Calculated properties

Compound & Case & Method & Remark & Product O-Cl bond length (new bond) [Å] \\
\hline
F-terminated α-cristobalite SiO₂(101) (4.9 F nm⁻²) & etch step (*O)SiF3 + ClF3(g) → *OClF2 + SiF4(g) (ClF3 breaking the last Si-O back bond; once the site has reacted with 2 HF), A_cell = 1.63 nm² & r²SCAN+rVV10 & other bonds change too & 1.87 \\